Simulation summary

| formula | symmetry | system | method | remark | result |
|---|---|---|---|---|---|
| wurtzite GaN | P63mc | As on N's site next to Zn on Ga's site, charge -1 | DFT-r2SCAN | - | q$_{Bader}$(N) averaged over 3 atoms 2.5 Å from the defect center -1.60 e; q$_{Bader}$(Ga) averaged over 3 atoms 2.9 Å from the defect center 1.39 e; atoms-in-molecules (AIM) charge of one gallium atom 3.0 Å from the defect's center 1.63 e; atoms-in-molecules (AIM) charge of one nitrogen atom 3.2 Å from the defect's center -1.61 e; q$_{Bader}$(Ga) averaged over 2 atoms 3.2 Å from the defect center 1.62 e; q$_{Bader}$(Ga) averaged over 2 atoms 3.3 Å from the defect center 1.62 e |
| a free-standing (011) film of 12 cation layers cut from non-polar orthorhombic (Pbcn) ZrO2 | - | indexed on a 5.0 × 5.6 × 5.2 Å cell, bare | r2SCAN+rVV10 | not checked against measurements; the Pbcn crystal isn't quite a minimum; it may have no barrier to the lower form; only metastable | eff. coordination no., cation layer 1 from the surface, avg. of both faces 4.3; eff. coordination no., cation layer 2 from the surface, avg. of both faces 5.4; eff. coordination no., cation layer 3 from the surface, avg. of both faces 5.7; eff. coordination no., cation layer 4 from the surface, avg. of both faces 5.7; eff. coordination no., cation layer 5 from the surface, avg. of both faces 5.7; eff. coordination no., cation layer 6 from the surface, avg. of both faces 5.7 |
| mercury-doped GaAs (F-43m) with a dopant concentration of 6.9×10²⁰ atoms/cm³ (3.12% of the gallium replaced) | - | neutral dopants on a regular lattice, r2SCAN cell of the dopant-free crystal, SOC off | LAK on r2SCAN geometries | not checked against measurements | position of the L conduction-band minimum relative to E$_{c}$ before doping 0.269 eV; doping-induced shift of the L valley relative to the conduction band edge 0.021 eV |
| bilayer of GaSe-type Ga2SSe (Se-Ga-Ga-S from the bottom) on GaS in AbbA BccB stacking | - | site letters run upward, cations lowercase and anions uppercase, layers constrained to equal in-plane lattice constants | r2SCAN+rVV10 | not checked against measurements | distance from the top atomic plane of the lower layer to the bottom atomic plane of the upper layer 3.278 angstrom; dipole potential step (upper vacuum relative to lower vacuum) -220.6 mV; interlayer shear mode (SM) frequency for rigid layers 14.2 cm^-1; interlayer breathing mode frequency in the rigid-layer approximation 28.1 cm^-1; net electron gain of the top layer from the bottom layer 0.24 ×10¹² cm⁻² |
| normal spinel magnesium aluminate | - | K substituting for Mg (K$_\text{Mg}$) | DD-RSH-CAM | a further charge may be stable; this method missed its lab check | max. stable charge state q 3 e; lowest stable defect charge state -1 e |
| excess oxygen atom in a-Ta$_{36}$Si$_{14}$N$_{50}$ | - | mean of cells, lowest-energy site at occupancy 0.5, equilibrated with ideal spin-triplet O$_{2}$ gas | PBEsol on rescaled r2SCAN geometries | not checked against measurements; a most stable site has a host atom moved to another place, and a lower one may have been missed; a cell of the glass isn't fully settled; a learned potential made the glass | log10 of the gas pressure in bar at 25 °C -131.1; log10 of the gas pressure in bar at 100 °C -102.8; log10 of the gas pressure in bar at 400 °C -52.8 |
| layer of (100)-oriented o-Hf$_{0.5}$Zr$_{0.5}$O$_{2}$ with an amorphous SiO$_{2}$ underlayer | - | O atom (bonded to 1 Si at 1.58 Å and 1 Hf at 2.00 Å with an angle of 125°; 3.7 Å from the defect's centre; 0.7 Å into the amorphous SiO2 from the interface) at an O vacancy with added 2 F (charge 0; 0.7 Å into the orthorhombic Hf0.5Zr0.5O2 from the interface) in a stack | r2SCAN ΔSCF on HSE06 geometries | atoms' shifts narrowly missed their lab check; one small model of the interface; the alloy is an ordered stand-in | ΔE$_{B}$(O 1s) relative to the same atom in the defect-free system -0.88 eV |
| Al$_{2}$Y | Fd$\bar{3}$m | pair made of a N interstitial defect and an Y monovacancy (N$_\text{i}$–V$_\text{Y}$) | LAK + defect scattering theory | not checked against measurements | residual resistivity increase per at.% of defects, dilute limit 62.5 μΩ cm per at.% |